Simulation summary

Formula  Symmetry  Method  Elastic constant C44 [GPa]  Poisson's ratio (Hill average)  Longitudinal speed of sound in a polycrystal [km/s]  Transverse speed of sound in a polycrystal [km/s]  Elastic Debye temperature [K]
Pd₄La₂GeSb₃  P-4m2  SevenNet-0 (machine-learned potential)  20.10  0.415  3.801  1.450  173.7
ZnCd₅SSe₅  P3m1  Stillinger-Weber (force field)  30.25  0.264  4.294  2.432  271.1